Within ωB97M-V/C-PCM//B3LYP-D4, water-induced Ti–O bond scission in aqueous Ti(OH)3-OTi(OH)3 (a molecular model of TiO2) (6 extra explicit H2O, pure water, hydrolysis reaction) (remark: this method missed its lab check; the metal has fewer neighbors than in many solids, so may react far more easily than its film; the metal may hold too few waters; ωB97M-V's barriers on metals are below measured ones; forms with a further bridge, which can be much lower, were left out) is found to have a Gibbs free energy of activation ΔG‡ at 25 °C for the greatest climb from the reactants or any previously reached minimum of 43.2 kJ/mol and a lg(k/s⁻¹) per bond from Eyring theory in pure H2O at 25 °C of 5.2.